DFT results

bare NiAl (110) substrate, I atom (bonded to Ti, and to Al of the surface; one of 2 alike) of intact adsorbed TiI4, surface concentration Γ = 1.08 nm⁻² by r²SCAN+rVV10 (remark: at best metastable, as a reacted form is lower) → internuclear distance of the iodine-titanium bond 2.73 Å, I–Al(surf) bond length 2.95 Å, vertical distance above the highest heavy atom of the adsorbate-free surface 3.0 Å
OH-terminated α-cristobalite SiO2(101) bearing 4.9 single Si–OH groups per square nanometer, I atom (bonded to Ti; one of 4 alike) of intact adsorbed TiI4, surface concentration Γ = 0.61 nm⁻² by r²SCAN+rVV10 → internuclear distance of the iodine-titanium bond 2.58 Å, vertical distance above the highest heavy atom of the adsorbate-free surface 1.8 Å